At the r²SCAN with spin–orbit coupling level, Cs<sub>3</sub>MoS<sub>3</sub> [No. 12] shows a valence-band spin splitting Δ<sub>v</sub> of 0.00 meV, a spin-splitting coefficient α<sub>VB</sub> of 0.00 eV Å, a spin-orbit-induced spin splitting in the conduction band of 0.00 meV and a spin-splitting strength α in the conduction band of 0.00 eV Å.